{"compound": "Mo4AuGeC2", "space_group": "P-6m2", "system": "-0.8% uniaxial strain along [11-20]", "method": "r2SCAN", "calculated band gap [eV]": 0.0}
{"compound": "Fe2CoNi5", "space_group": "Pmmm", "system": "+2.4% uniaxial strain along [001], other dimensions held", "method": "MEAM (force field)", "energy relative to the unstrained cell [meV/atom]": 5.529, "uniaxial stress, positive in tension [GPa]": 6.430}
{"compound": "NiPt2", "space_group": "#71", "system": "ferromagnetic configuration", "method": "r2SCAN-L", "remark": "doubtful: it includes the strain energy of another functional's geometry", "formation energy [eV per atom]": 0.0}
{"compound": "As2CLi2", "space_group": "#139", "method": "PBEsol", "volume [Å³ per atom]": 26}
{"compound": "Mn2Pt", "space_group": "#164", "system": "20 GPa", "method": "PBEsol", "lattice constant a [Å]": 4.098, "lattice constant c [Å]": 5.056, "density [g/cm³]": 13.77, "mean distance to the nearest neighbour [Å]": 2.472, "mean distance from the Mn site to its first shell of neighbours [Å]": 2.614}
{"compound": "CoSbU", "space_group": "#216", "method": "PBEsol", "mean distance to the nearest neighbour [Å]": 2.699, "lattice constant a [Å]": 6.233, "mean distance from the Co site to its 8 nearest neighbours [Å]": 2.699}
{"compound": "BiI2", "space_group": "#12", "method": "r2SCAN+D3(BJ)", "calculated smallest direct gap [eV]": 1.023}
{"compound": "Au2Mo3", "space_group": "#139", "method": "MS-B86bl", "volume [Å³ per atom]": 16}
{"compound": "Ga3In4P5Sb2", "space_group": "#160", "method": "r2SCAN", "volume [Å³ per atom]": 21}
{"compound": "AgAuSn4", "space_group": "#74", "method": "r2SCAN", "volume [Å³ per atom]": 25}
{"compound": "CGe13", "space_group": "#44", "method": "r2SCAN", "formation energy [eV per atom]": 0.2}
{"compound": "B2GaLuO6", "space_group": "#148", "system": "+3% biaxial strain parallel to (0001)", "method": "r2SCAN", "remark": "doubtful: two programs disagree under PBEsol", "energy relative to the unstrained cell [meV/atom]": 20.41}
{"compound": "CTe2", "space_group": "Pbcn", "method": "LDA", "volume [Å³ per atom]": 29}
{"compound": "P5Sc4V", "space_group": "#71", "method": "r2SCAN", "density of states within about 0.2 eV of the Fermi level [states/eV per atom]": 0.267, "spin polarisation near the Fermi level [%]": 59.28, "largest spin moment on one atom [μB]": 1.818}
{"compound": "PtSnZr6", "space_group": "#200", "method": "PET-OMAD-S (machine-learned potential)", "lowest optical phonon at the zone centre (negative if imaginary) [cm⁻¹]": 87.21}
{"compound": "Co3La2MnP4", "space_group": "#115", "system": "with the lattice vectors of La2MnIr3P4", "method": "r2SCAN", "density of states within about 0.2 eV of the Fermi level [states/eV per atom]": 0.584, "spin polarisation near the Fermi level [%]": -38.45, "largest spin moment on one atom [μB]": 3.810}
{"compound": "HfO8Ti2V", "space_group": "#21", "system": "+1.6% biaxial strain parallel to (100)", "method": "PBEsol", "volume [Å³ per atom]": 12}
{"compound": "ordered TiS1.5Te0.5", "space_group": "#156", "system": "2 GPa", "method": "r2SCAN+rVV10", "volume [Å³ per atom]": 20}
{"compound": "Al3AuGe2In3", "space_group": "#189", "system": "-2.4% biaxial strain parallel to (10-10)", "method": "PBEsol", "remark": "doubtful", "energy relative to the unstrained cell [meV/atom]": 4.648}
{"compound": "C15 Fe2Zr", "system": "with the lattice vectors of NpFe2", "method": "PBEsol+DMFT", "largest lasting moment of a d shell in the paramagnet [μB]": 0.635, "largest instantaneous moment of a d shell [μB]": 1.896, "mass enhancement of the quasiparticles": 1.741}
{"compound": "Cd7S5SeTe", "space_group": "R3m", "system": "at 6 GPa", "method": "r2SCAN", "lattice constant a [Å]": 3.849, "lattice constant c [Å]": 66.58, "density [g/cm³]": 6.726, "mean distance to the nearest neighbour [Å]": 2.703, "shortest distance from Cd to its first shell of neighbours [Å]": 2.672, "longest distance from Cd to its first shell of neighbours [Å]": 2.926}
{"compound": "Te8W5", "space_group": "#12", "method": "r2SCAN", "density of states within about 0.4 eV of the Fermi level [states/eV per atom]": 0.519}
{"compound": "Ge4Ni2TaZr", "space_group": "#99", "method": "PBEsol+DMFT", "largest lasting moment of a d shell in the paramagnet [μB]": 0.148, "largest instantaneous moment of a d shell [μB]": 1.003, "mass enhancement of the quasiparticles": 1.237}
{"compound": "C7H7ClO4", "space_group": "#2", "system": "+4.5% biaxial strain parallel to (010)", "method": "r2SCAN+D3(BJ)", "remark": "doubtful", "hole mass (harmonic mean over directions) [m_e]": 5.462}
{"compound": "Au5Mo3", "space_group": "#25", "method": "AM05", "calculated band gap [eV]": 0.0}
{"compound": "Cu4GeHf3Si", "space_group": "#174", "method": "SCAN", "density of states within about 0.2 eV of the Fermi level [states/eV per atom]": 0.304}
{"compound": "CuPt5", "space_group": "#187", "method": "r2SCAN", "volume [Å³ per atom]": 15}
{"compound": "BrI3Rb2Sn", "space_group": "#107", "system": "with the lattice vectors of Cs2SnBrI3", "method": "HSE06", "calculated band gap [eV]": 1.4}
{"compound": "Ag3AuS2", "space_group": "R32", "method": "SG4", "mean electron effective mass [electron masses]": 0.41}
{"compound": "PbCdSnSe3", "space_group": "Imm2", "method": "PET-OMat-S (machine-learned potential)", "lowest optical phonon at the zone centre (negative if imaginary) [cm⁻¹]": -49.30}
{"compound": "Al", "space_group": "#166", "system": "5 GPa", "method": "TM", "density of states within about 0.2 eV of the Fermi level [states/eV per atom]": 0.388, "mean Fermi velocity [10⁵ m/s]": 12.69, "enthalpy relative to the bcc structure [meV/atom]": -91.71}
{"compound": "La3MgO", "space_group": "#221", "method": "vdW-DF2", "density of states within about 0.2 eV of the Fermi level [states/eV per atom]": 0.889}